First-principles data

Ag₂FeCrO₄ (space group P3̄m1, no. 164) | r2SCAN+U | in-plane (ab) hole effective mass 3.1 m₀ | mh* along c 2.0 m₀
BaCaSe2 (space group P63/mmc) | r2SCAN+rVV10 | in-plane (ab) hole effective mass 1.2 m₀ | mh* along c 0.23 m₀
NaCuCdS2 (space group P3m1) | DFT (r2SCAN) | in-plane (ab) hole effective mass 0.43 m₀
Li2HfZrPt2Ga2 (space group P-4m2) | DFT (r2SCAN) | in-plane (ab) hole effective mass 0.73 m₀ | mh* along c 0.75 m₀